Computed values

Crystal	Symmetry	Case	Method	Strain energy per atom [meV/atom]	Mean in-plane normal stress in the tension-positive convention [GPa]
Cd2HgS3	P3m1	ε_biax = +2% in the (0001) plane	Stillinger-Weber (force field)	7.783	2.451